compound	system	theory	remark	result
adlayer of dmpd on Ru(10-11)	1.59 nm² cell, dmpd: 2,4-dimethylpentadienyl	RPBE//rev-vdW-DF2	not checked against measurements	average formation energy per adsorbate at a coverage of 0.6 nm⁻², relative to gas-phase CH4 and H2 6.58 eV; average formation energy per adsorbate at a coverage of 1.3 nm⁻², relative to gas-phase CH4 and H2 6.68 eV; average formation energy per adsorbate at a coverage of 1.9 nm⁻², relative to gas-phase CH4 and H2 6.97 eV; average formation energy per adsorbate at a coverage of 2.5 nm⁻², relative to gas-phase CH4 and H2 7.37 eV
an adlayer of atomic C on Ni/Si-terminated NiSi(111)	1.16 nm² cell	RPBE//rev-vdW-DF2	not checked against measurements; the surface itself rearranges; at best metastable in rev-vdW-DF2	average formation energy per adsorbate at a coverage of 13.0 nm⁻², relative to gas-phase CH4 and H2 2.73 eV
adlayer of atomic Mo on Mo/Si-terminated tetragonal MoSi2(110)	simulation cell of 1.25 nm² in the surface plane	optB88-vdW//rev-vdW-DF2	not checked against measurements; at best metastable in rev-vdW-DF2	adlayer formation energy per adsorbate at 17.6/nm², with bulk Mo as the reference state 0.75 eV
adlayer of atomic Ti on Si/Ti-terminated C54-TiSi2(131) (axes a < b < c)	simulation cell of 1.11 nm² in the surface plane	r2SCAN+rVV10//rev-vdW-DF2	not checked against measurements; lies above a mixture of thinner and denser layers in rev-vdW-DF2; may include the slab's own magnetism	adlayer formation energy per adsorbate at 9.0/nm², with bulk Ti as the reference state 0.17 eV
atomic Cl adsorbed on Si-terminated RhSi(011) (MnP structure type, axes b < a < c)	simulation cell of 1.58 nm² in the surface plane	rev-vdW-DF2	not checked against measurements	ΔE_f per adsorbate at 8.8 nm^-2 vs. Cl2(g), mean -1.83 eV; ΔE_f per adsorbate at 10.1 nm^-2 vs. Cl2(g), mean -1.77 eV
rhodium (111) substrate carrying an adsorbed layer of atomic aluminum	simulation cell of 1.01 nm² in the surface plane	optB88-vdW//rev-vdW-DF2	not checked against measurements	adlayer formation energy per adsorbate at 1.0/nm², with bulk Al as the reference state -1.18 eV; adlayer formation energy per adsorbate at 7.9/nm², with bulk Al as the reference state -1.31 eV; adlayer formation energy per adsorbate at 9.9/nm², with bulk Al as the reference state -1.30 eV; adlayer formation energy per adsorbate at 11.9/nm², with bulk Al as the reference state -1.26 eV; adlayer formation energy per adsorbate at 13.9/nm², with bulk Al as the reference state -1.14 eV; adlayer formation energy per adsorbate at 15.9/nm², with bulk Al as the reference state -1.02 eV
CH3CH(CH2)CH3-covered Al-terminated γ-TiAl(110)	simulation cell of 1.37 nm² in the surface plane	RPBE//rev-vdW-DF2	not checked against measurements; the surface itself rearranges	average formation energy per adsorbate at a coverage of 1.5 nm⁻², relative to gas-phase CH4 and H2 3.55 eV; average formation energy per adsorbate at a coverage of 2.2 nm⁻², relative to gas-phase CH4 and H2 3.48 eV; average formation energy per adsorbate at a coverage of 2.9 nm⁻², relative to gas-phase CH4 and H2 3.53 eV; average formation energy per adsorbate at a coverage of 3.7 nm⁻², relative to gas-phase CH4 and H2 3.56 eV; average formation energy per adsorbate at a coverage of 4.4 nm⁻², relative to gas-phase CH4 and H2 3.75 eV; average formation energy per adsorbate at a coverage of 5.1 nm⁻², relative to gas-phase CH4 and H2 4.03 eV
surface-bound NH on the mixed Co/Si-terminated (110) plane of CoSi2	simulation cell of 1.21 nm² in the surface plane	optB88-vdW//rev-vdW-DF2	not checked against measurements; the surface itself rearranges; a structure isn't fully relaxed; may be far too high, as forms that rebuild the surface were set aside	average formation energy per adsorbate at a coverage of 14.8 nm⁻², relative to gas-phase NH3 and H2 -0.21 eV
adsorbed OH on the (321) surface of molybdenum	simulation cell of 1.11 nm² in the surface plane	r2SCAN+rVV10//rev-vdW-DF2	-	average formation energy per adsorbate at a coverage of 0.9 nm⁻², relative to gas-phase H2O and H2 -1.99 eV; average formation energy per adsorbate at a coverage of 3.6 nm⁻², relative to gas-phase H2O and H2 -1.98 eV; average formation energy per adsorbate at a coverage of 5.4 nm⁻², relative to gas-phase H2O and H2 -1.93 eV; average formation energy per adsorbate at a coverage of 7.2 nm⁻², relative to gas-phase H2O and H2 -1.81 eV; average formation energy per adsorbate at a coverage of 9.0 nm⁻², relative to gas-phase H2O and H2 -1.71 eV; average formation energy per adsorbate at a coverage of 10.8 nm⁻², relative to gas-phase H2O and H2 -1.61 eV
Cl overlayer of adatoms on Al-terminated Al3Ta(110)	simulation cell of 1.4 nm² in the surface plane	optB88-vdW//rev-vdW-DF2	not checked against measurements	ΔE_f per adsorbate at 0.7 nm^-2 vs. Cl2(g), mean -2.53 eV; ΔE_f per adsorbate at 2.9 nm^-2 vs. Cl2(g), mean -2.45 eV; ΔE_f per adsorbate at 4.3 nm^-2 vs. Cl2(g), mean -2.40 eV
adlayer of atomic Si on Si-terminated TiSi(210) (axes b < c < a)	simulation cell of 0.97 nm² in the surface plane	r2SCAN+rVV10//rev-vdW-DF2	not checked against measurements	average formation energy per adsorbate at a coverage of 1.0 nm⁻², relative to gas-phase SiH4 and H2 0.13 eV; average formation energy per adsorbate at a coverage of 14.4 nm⁻², relative to gas-phase SiH4 and H2 -0.19 eV; average formation energy per adsorbate at a coverage of 15.4 nm⁻², relative to gas-phase SiH4 and H2 -0.15 eV; average formation energy per adsorbate at a coverage of 16.4 nm⁻², relative to gas-phase SiH4 and H2 -0.09 eV
iridium (211) substrate carrying an adsorbed layer of atomic aluminum	simulation cell of 1.09 nm² in the surface plane	optB88-vdW//rev-vdW-DF2	not checked against measurements	adlayer formation energy per adsorbate at 0.9/nm², with bulk Al as the reference state -2.31 eV; adlayer formation energy per adsorbate at 3.7/nm², with bulk Al as the reference state -2.22 eV; adlayer formation energy per adsorbate at 5.5/nm², with bulk Al as the reference state -2.06 eV; adlayer formation energy per adsorbate at 7.3/nm², with bulk Al as the reference state -1.90 eV; adlayer formation energy per adsorbate at 11.0/nm², with bulk Al as the reference state -1.72 eV; adlayer formation energy per adsorbate at 14.6/nm², with bulk Al as the reference state -1.26 eV
Ta overlayer of adatoms on Si-terminated TaSi2(10-12)	simulation cell of 1.53 nm² in the surface plane	optB88-vdW//rev-vdW-DF2	not checked against measurements	adlayer formation energy per adsorbate at 0.7/nm², with bulk Ta as the reference state 0.95 eV
CH3O adsorbate layer on Si-terminated IrSi(011), indexed with b < a < c	simulation cell of 1.57 nm² in the surface plane	rev-vdW-DF2	not checked against measurements	average formation energy ΔE_form per adsorbed species at 0.6 adsorbates/nm², with gaseous CH4, H2O and H2 as references -0.21 eV; average formation energy ΔE_form per adsorbed species at 2.5 adsorbates/nm², with gaseous CH4, H2O and H2 as references -0.22 eV; average formation energy ΔE_form per adsorbed species at 3.8 adsorbates/nm², with gaseous CH4, H2O and H2 as references -0.22 eV; average formation energy ΔE_form per adsorbed species at 5.1 adsorbates/nm², with gaseous CH4, H2O and H2 as references -0.22 eV
an adlayer of CH3O on Si-terminated NiSi2(111)	1.15 nm² cell	RPBE//rev-vdW-DF2	not checked against measurements; the surface itself rearranges; may be far too high, as forms that rebuild the surface were set aside	average formation energy ΔE_form per adsorbed species at 11.3 adsorbates/nm², with gaseous CH4, H2O and H2 as references 1.50 eV
fluorine adatom layer on the TiN(100) surface exposing both nitrogen and titanium	simulation cell of 1.07 nm² in the surface plane	rev-vdW-DF2	not checked against measurements	ΔE_f per adsorbate at 0.9 nm^-2 vs. F2(g), mean -4.34 eV; ΔE_f per adsorbate at 3.7 nm^-2 vs. F2(g), mean -4.26 eV; ΔE_f per adsorbate at 5.6 nm^-2 vs. F2(g), mean -4.19 eV; ΔE_f per adsorbate at 7.5 nm^-2 vs. F2(g), mean -4.10 eV; ΔE_f per adsorbate at 9.3 nm^-2 vs. F2(g), mean -4.04 eV; ΔE_f per adsorbate at 11.2 nm^-2 vs. F2(g), mean -4.00 eV
surface-bound CH3O on the mixed Al/Co-terminated (110) plane of CoAl	simulation cell of 0.91 nm² in the surface plane	optB88-vdW//rev-vdW-DF2	not checked against measurements; the surface itself rearranges; the program warned about an electronic state	average formation energy ΔE_form per adsorbed species at 12.1 adsorbates/nm², with gaseous CH4, H2O and H2 as references 0.58 eV
adlayer of Me-amd on Al-terminated θ-CuAl2(001)	1.46 nm² cell, Me-amd: N,N'-dimethylacetamidinate	RPBE//rev-vdW-DF2	not checked against measurements; the surface itself rearranges; at best metastable in rev-vdW-DF2; may be far too high, as forms that rebuild the surface were set aside	average formation energy ΔE_form per adsorbed species at 4.8 adsorbates/nm², with gaseous CH4, NH3 and H2 as references 6.52 eV
adsorbed BH on the (0001) surface of cobalt	simulation cell of 0.85 nm² in the surface plane	r2SCAN+rVV10//rev-vdW-DF2	not checked against measurements; its magnetic state may differ from rev-vdW-DF2's	average formation energy per adsorbate at a coverage of 7.1 nm⁻², relative to gas-phase BH3 and H2 -1.47 eV; average formation energy per adsorbate at a coverage of 11.8 nm⁻², relative to gas-phase BH3 and H2 -1.34 eV; average formation energy per adsorbate at a coverage of 14.1 nm⁻², relative to gas-phase BH3 and H2 -1.35 eV; average formation energy per adsorbate at a coverage of 18.8 nm⁻², relative to gas-phase BH3 and H2 -1.20 eV; average formation energy per adsorbate at a coverage of 21.2 nm⁻², relative to gas-phase BH3 and H2 -1.15 eV; average formation energy per adsorbate at a coverage of 23.5 nm⁻², relative to gas-phase BH3 and H2 -1.12 eV
adsorbed CN on the (111) surface of copper	simulation cell of 0.9 nm² in the surface plane	optB88-vdW//rev-vdW-DF2	the surface itself rearranges	average formation energy ΔE_form per adsorbed species at 7.8 adsorbates/nm², with gaseous CH4, NH3 and H2 as references 2.82 eV
adlayer of WCp on Si-terminated tetragonal WSi2(112)	simulation cell of 1.24 nm² in the surface plane	rev-vdW-DF2	not checked against measurements; at best metastable in rev-vdW-DF2; a forced packing, past saturation	mean reaction energy per adsorbate for forming the adlayer from W(s), CH4(g) and H2(g), at 4.8 nm⁻² 5.55 eV